Simulation summary

PtTaSe3Te (space group Cm); SCAN+rVV10; energy of formation: -0.50 eV/atom
Cd6S5Te (space group R3); GGA-PBEsol; energy of formation: -0.56 eV/atom
In2Cu2Pd (space group R-3m); GAM; energy of formation: -0.22 eV/atom
Zn2SeTe (space group Pmmn); WC (remark: doubtful: it includes the strain energy of another functional's geometry); energy of formation: -0.28 eV/atom
Sn4PbSe5 (space group C2/m); SevenNet-l3i5 (machine-learned potential); energy of formation: -0.46 eV/atom
RhIr3LaCa (space group R-3m); BLYP (remark: doubtful: it includes the strain energy of another functional's geometry); energy of formation: -0.70 eV/atom
Pb2GeCdTe4 (space group Cmmm); GGA-PBEsol; energy of formation: -0.22 eV/atom
Pb2SiGe2 (space group R3m); HSE06 hybrid DFT (remark: doubtful: it includes the strain energy of another functional's geometry); energy of formation: 0.30 eV/atom